Calculated properties

Calculations on rhombohedral V₂Mo₂O₁₁ (R3̄m, rhombohedral) (-0.5% strain applied along the [0001] axis) with PBE+D3(BJ) (remark: doubtful) yield a harmonic average of the effective mass of holes over crystal directions of 2.100 m0.
Calculations on rhombohedral GaAlO₃ (R3m, rhombohedral) (biaxially strained by +2% in the (0001) plane, cell otherwise fixed) with PBE+D4 yield a harmonic average of the effective mass of holes over crystal directions of 0.704 m0, a strain energy per atom of 12.57 meV/atom and an average in-plane normal stress (+ tensile, − compressive) of 9.860 GPa.
With optB86b-vdW, we obtain for tetragonal MgSnS₂ (P4mm, tetragonal) a harmonic average of the effective mass of holes over crystal directions of 0.736 m0.
With rev-vdW-DF2, we obtain for trigonal ScGe₂SbS₅ (P3m1, trigonal) (biaxially strained by +2% in the (0001) plane, cell otherwise fixed) (remark: doubtful) a harmonic average of the effective mass of holes over crystal directions of 0.566 m0.
With r²SCAN, we obtain for cubic titanium orthosilicate (F4̄3m, cubic) (shear strain of +3.6% between the [110] and [001] directions) (remark: doubtful) a harmonic average of the effective mass of holes over crystal directions of 1.633 m0.
Calculations on monoclinic GeSi₂N₄ (Cc, monoclinic) (-0.5% strain applied along the [010] axis) with GGA-PBE (remark: doubtful) yield a harmonic average of the effective mass of holes over crystal directions of 1.450 m0.
With GGA-PBE, we obtain for defect chalcopyrite zinc gallium selenide (under biaxial strain of -2% in the (001) plane) a harmonic average of the effective mass of holes over crystal directions of 0.267 m0.
Calculations on CsRbTeI6 (F-43m) (+4.5% uniaxial strain along [001], other dimensions held) with SCAN (remark: doubtful) yield a harmonic average of the effective mass of holes over crystal directions of 0.783 m0.
Calculations on orthorhombic MgGeO₂ (Cmc2₁, orthorhombic) (+1.5% strain applied along the [010] axis) with r²SCAN+rVV10 yield a harmonic average of the effective mass of holes over crystal directions of 1.047 m0.
With GGA-PBEsol, we obtain for monoclinic Y₃In₂Al₃N₈ (Cm, monoclinic) (under biaxial strain of -2.4% in the (001) plane) a harmonic average of the effective mass of holes over crystal directions of 0.672 m0, a strain energy per atom of 16.95 meV/atom and an average in-plane normal stress (+ tensile, − compressive) of -9.623 GPa.
Calculations on defect chalcopyrite mercury thiogallate (I4̄, tetragonal) (+1% strain applied along the [001] axis) with GGA-PBEsol yield a harmonic average of the effective mass of holes over crystal directions of 0.376 m0, a strain energy per atom of 0.210 meV/atom and a σ (uniaxial, tension positive) of 0.344 GPa.
With GGA-PBE, we obtain for cubic cesium antimonide (-1% strain applied along the [110] axis) (remark: doubtful) a harmonic average of the effective mass of holes over crystal directions of 0.745 m0.
Calculations on rhombohedral Ag₂TaNbO₆ (R3̄, rhombohedral) with LDA yield a harmonic average of the effective mass of holes over crystal directions of 1.721 m0.
With GGA-PBEsol, we obtain for beta-magnesium chloride (biaxially strained by +1.5% in the (0001) plane, cell otherwise fixed) a harmonic average of the effective mass of holes over crystal directions of 1.299 m0.
With TPSS, we obtain for YNbO4 (P21) (-3% biaxial strain in the (001) plane) a harmonic average of the effective mass of holes over crystal directions of 1.827 m0, a strain energy per atom of 22.79 meV/atom and an average in-plane normal stress (+ tensile, − compressive) of -9.923 GPa.
With PBE+D3(BJ)+U, we obtain for Mg7PbSe6Te2 (Amm2) a harmonic average of the effective mass of holes over crystal directions of 1.907 m0.